[HSE06 on r2SCAN+rVV10 geometries] free-standing TiO2 in the rutile structure (P42/mnm, (110) slab, thickness = 3 cation layers), clean slab (remark: not checked against measurements; these methods wrongly put other TiO2 phases below rutile): excess energy over the rutile-type (P42/mnm) bulk crystal = 332.8 meV per cation